{"compound": "CoSbO4(110) surface", "space_group": "Imma, orthorhombic", "system": "8.4 Å thin film", "method": "PBEsol", "electron affinity [eV]": 5.09}
{"compound": "GeSb2Se4", "space_group": "R3m, rhombohedral", "system": "sheet, 1-layer slab", "method": "rev-vdW-DF2", "remark": "doubtful", "electron affinity [eV]": 4.97}
{"compound": "NaCu4S3O", "space_group": "P3m1, trigonal", "method": "PBEsol", "formation energy [eV/atom]": -0.40}
{"compound": "Ge3Si3N8", "space_group": "R3", "system": "C substituting for N (next to 3 Si), 1 in 16", "method": "HSE06@PBE", "remark": "doubtful", "calculated widest gap near the Fermi level [eV]": 2.220}
{"compound": "Sr2PdO3(100) surface", "space_group": "Immm, orthorhombic", "system": "3.6 Å thin film", "method": "PBE", "electron affinity [eV]": 1.26}
{"compound": "SnGeSi2O8", "space_group": "Pm, monoclinic", "system": "Al incorporated on the Si sublattice (site 1 of 2), 25% Al doping", "method": "PBEsol", "remark": "doubtful", "net spin moment of the cell [μB]": 0.118, "largest spin moment on one atom [μB]": 0.019}
{"compound": "C40 TaSi2", "space_group": "P6222", "system": "(0001) surface, 6.6 Å film", "method": "SevenNet-l3i5 (machine-learned potential)", "surface energy [J/m2]": 1.73}
{"compound": "HfZrTa2O8", "space_group": "Pm, monoclinic", "system": "neutral missing O atom (next to 1 Hf, 1 Ta and 2 Zr), 24-atom cell, chemical potentials of the pure elements", "method": "r²SCAN", "formation energy [eV]": 5.80}